SnGeSiN4 [P21/m, No. 11], Ce replacing Sn (Ce_Sn), substituted fraction x = 1/4 | DFT (PBEsol) (remark: doubtful: it includes the strain energy of another functional's geometry) | substitution energy: -2.4 eV
NbW3Se8 [Pmm2] | r²SCAN+D3(BJ) | ΔH_f: -0.7 eV per atom
TiNb3C2N2 [P-6m2, No. 187] | DFT (PBE) | elastic stiffness coefficient c33: 589.4 GPa | elastic stiffness coefficient c44: 64.00 GPa
hexagonal niobium disilicide, (0001) slab, 6.6 Å thick layer | DFT (PBE) | mean distance to the closest neighbouring atom: 2.591 angstrom | height difference between the highest and lowest nuclei in the film: 4.475 angstrom | minimum interatomic distance: 2.567 angstrom